Computed values

| Formula | Space group | System | Theory | Remark | Result |
|---|---|---|---|---|---|
| SrTiO3 | Imma | CB electrons | r2SCAN+SOC | - | thermoelectric power at 600 K and a carrier density of 1e+18 cm⁻³ -712 μV K⁻¹; thermoelectric power at 600 K and a carrier density of 1e+19 cm⁻³ -514 μV K⁻¹; thermoelectric power at 600 K and a carrier density of 1e+20 cm⁻³ -318 μV K⁻¹; thermoelectric power at 600 K and a carrier density of 1e+21 cm⁻³ -140 μV K⁻¹ |
| U2SiO8·2H2O | Fddd | holes | r2SCAN+SOC | - | thermoelectric power at 600 K and a carrier density of 1e+18 cm⁻³ 670 μV K⁻¹; thermoelectric power at 600 K and a carrier density of 1e+19 cm⁻³ 472 μV K⁻¹; thermoelectric power at 600 K and a carrier density of 1e+20 cm⁻³ 277 μV K⁻¹; thermoelectric power at 600 K and a carrier density of 1e+21 cm⁻³ 100 μV K⁻¹ |
| YZrF7 | P21 | holes | HSE06+SOC | The holes are so heavy that they may hop rather than move in bands, which the calculation assumes | thermoelectric power at 600 K and a carrier density of 1e+18 cm⁻³ 798 μV K⁻¹; thermoelectric power at 600 K and a carrier density of 1e+19 cm⁻³ 600 μV K⁻¹; thermoelectric power at 600 K and a carrier density of 1e+20 cm⁻³ 401 μV K⁻¹; thermoelectric power at 600 K and a carrier density of 1e+21 cm⁻³ 201 μV K⁻¹ |
| Tl3SbS3 | R3m | CB electrons | HSE06+SOC | - | thermoelectric power at 600 K and a carrier density of 1e+18 cm⁻³ -576 μV K⁻¹; thermoelectric power at 600 K and a carrier density of 1e+19 cm⁻³ -379 μV K⁻¹; thermoelectric power at 600 K and a carrier density of 1e+20 cm⁻³ -197 μV K⁻¹; thermoelectric power at 600 K and a carrier density of 1e+21 cm⁻³ -66 μV K⁻¹ |
| YCuS2 | Pnma | electrons | r2SCAN+SOC | - | thermoelectric power at 600 K and a carrier density of 1e+18 cm⁻³ -689 μV K⁻¹; thermoelectric power at 600 K and a carrier density of 1e+19 cm⁻³ -491 μV K⁻¹; thermoelectric power at 600 K and a carrier density of 1e+20 cm⁻³ -294 μV K⁻¹; thermoelectric power at 600 K and a carrier density of 1e+21 cm⁻³ -118 μV K⁻¹ |
| Pb2ZrTiO6 | Cm | holes | HSE06+SOC | - | thermoelectric power at 600 K and a carrier density of 1e+18 cm⁻³ 544 μV K⁻¹; thermoelectric power at 600 K and a carrier density of 1e+19 cm⁻³ 348 μV K⁻¹; thermoelectric power at 600 K and a carrier density of 1e+20 cm⁻³ 175 μV K⁻¹; thermoelectric power at 600 K and a carrier density of 1e+21 cm⁻³ 97 μV K⁻¹ |
| Tb2SnS5 | Pbam | holes | r2SCAN+SOC | The undoped crystal's own electrons and holes change the coefficient by 10 μV/K or more up to 10¹⁹ per cm³ at 600 K and up to 10²⁰ at 900 K, and the second set's often at heavier doping and lower temperature too. Those values, of which some even have their sign reversed, hang on the gap, and on giving electrons and holes the same relaxation time. r2SCAN usually makes a gap too narrow. In the DFT code and without spin-orbit coupling, HSE06 gives these bands a gap of 0.93 eV | thermoelectric power at 600 K and a carrier density of 1e+18 cm⁻³ -14 μV K⁻¹; thermoelectric power at 600 K and a carrier density of 1e+19 cm⁻³ 448 μV K⁻¹; thermoelectric power at 600 K and a carrier density of 1e+20 cm⁻³ 280 μV K⁻¹; thermoelectric power at 600 K and a carrier density of 1e+21 cm⁻³ 119 μV K⁻¹ |
| Sn(SCN)F | Pnma | holes | r2SCAN+SOC | - | thermoelectric power at 600 K and a carrier density of 1e+18 cm⁻³ 697 μV K⁻¹; thermoelectric power at 600 K and a carrier density of 1e+19 cm⁻³ 499 μV K⁻¹; thermoelectric power at 600 K and a carrier density of 1e+20 cm⁻³ 303 μV K⁻¹; thermoelectric power at 600 K and a carrier density of 1e+21 cm⁻³ 123 μV K⁻¹ |
| Mg(BF4)F | C2/c | CB electrons | r2SCAN+SOC | - | thermoelectric power at 600 K and a carrier density of 1e+18 cm⁻³ -521 μV K⁻¹; thermoelectric power at 600 K and a carrier density of 1e+19 cm⁻³ -324 μV K⁻¹; thermoelectric power at 600 K and a carrier density of 1e+20 cm⁻³ -144 μV K⁻¹ |
| BaGeTeO6 | P312 | holes | r2SCAN+SOC | - | thermoelectric power at 600 K and a carrier density of 1e+18 cm⁻³ 841 μV K⁻¹; thermoelectric power at 600 K and a carrier density of 1e+19 cm⁻³ 642 μV K⁻¹; thermoelectric power at 600 K and a carrier density of 1e+20 cm⁻³ 444 μV K⁻¹; thermoelectric power at 600 K and a carrier density of 1e+21 cm⁻³ 245 μV K⁻¹ |
| cotunnite (PbCl2) | - | CB electrons | r2SCAN+SOC | - | thermoelectric power at 600 K and a carrier density of 1e+18 cm⁻³ -764 μV K⁻¹; thermoelectric power at 600 K and a carrier density of 1e+19 cm⁻³ -566 μV K⁻¹; thermoelectric power at 600 K and a carrier density of 1e+20 cm⁻³ -368 μV K⁻¹; thermoelectric power at 600 K and a carrier density of 1e+21 cm⁻³ -178 μV K⁻¹ |
| Tl2GeS3 | P-1 | holes | HSE06+SOC | - | thermoelectric power at 600 K and a carrier density of 1e+18 cm⁻³ 652 μV K⁻¹; thermoelectric power at 600 K and a carrier density of 1e+19 cm⁻³ 454 μV K⁻¹; thermoelectric power at 600 K and a carrier density of 1e+20 cm⁻³ 262 μV K⁻¹; thermoelectric power at 600 K and a carrier density of 1e+21 cm⁻³ 96 μV K⁻¹ |
| CdTe | - | CB electrons | r2SCAN+SOC | - | thermoelectric power at 600 K and a carrier density of 1e+18 cm⁻³ -283 μV K⁻¹; thermoelectric power at 600 K and a carrier density of 1e+19 cm⁻³ -118 μV K⁻¹ |
| brucite Mg(OH)2 | P-3m1 | holes | r2SCAN+SOC | - | thermoelectric power at 600 K and a carrier density of 1e+18 cm⁻³ 841 μV K⁻¹; thermoelectric power at 600 K and a carrier density of 1e+19 cm⁻³ 643 μV K⁻¹; thermoelectric power at 600 K and a carrier density of 1e+20 cm⁻³ 445 μV K⁻¹; thermoelectric power at 600 K and a carrier density of 1e+21 cm⁻³ 251 μV K⁻¹ |
| BaCa2As2 | P-3m1 | CB electrons | HSE06+SOC | - | thermoelectric power at 600 K and a carrier density of 1e+18 cm⁻³ -616 μV K⁻¹; thermoelectric power at 600 K and a carrier density of 1e+19 cm⁻³ -418 μV K⁻¹; thermoelectric power at 600 K and a carrier density of 1e+20 cm⁻³ -226 μV K⁻¹; thermoelectric power at 600 K and a carrier density of 1e+21 cm⁻³ -76 μV K⁻¹ |
| Ca6Si2NF | Fm-3m | holes | HSE06+SOC | - | thermoelectric power at 600 K and a carrier density of 1e+18 cm⁻³ 524 μV K⁻¹; thermoelectric power at 600 K and a carrier density of 1e+19 cm⁻³ 331 μV K⁻¹; thermoelectric power at 600 K and a carrier density of 1e+20 cm⁻³ 154 μV K⁻¹; thermoelectric power at 600 K and a carrier density of 1e+21 cm⁻³ 51 μV K⁻¹ |